Computed values

Formula, Space group, Functional, Result, measured
YPtIn, P-62m, r2SCAN, heat of formation -1.13 eV atom⁻¹, -
SrUO4, Pbcm, r2SCAN, heat of formation -3.43 eV atom⁻¹, "formation enthalpy -469.9 kcal/mol (β, 298 K, solution calorimetry)"
LuCu3O6, C2/m, r2SCAN+U+rVV10, bulk elastic modulus 95 GPa, -
Mg2MnN2(010) surface, Immm, r2SCAN+rVV10, ionization potential 3.83 eV, -
RaPt2(11-22) surface, P6/mmm, r2SCAN+rVV10, surface energy γ 1.21 J m⁻², -
Ca2Cu2Ga, Immm, PBEsol, bulk elastic modulus 57 GPa, -
PoS, P4_2/mmc, r2SCAN+rVV10, V/N 31.5 Å3/atom, -
Sc2Ti11Mo8Pt3B24, Pmmm, PBEsol, crystallographic density Dx 7.51 g cm⁻³; formation energy with respect to competing phases 24 meV/atom; Fermi-level density of states 0.33 per eV per atom, -
SiBAsO6, P1, "r2SCAN+rVV10, without spin-orbit coupling, over all directions", electron effective mass 0.69 m₀, -
BaSrSi2N4, Pbca, r2SCAN+rVV10, net magnetic moment μ 0.00 μB/atom, -
CaSF, Cmce, r2SCAN, V/N 17.2 Å3/atom, -
Na3HI2, C2/c, r2SCAN+rVV10, self-trapping energy EST of a hole 1.07 eV; ε_STH − ε_VBM 4.18 eV, -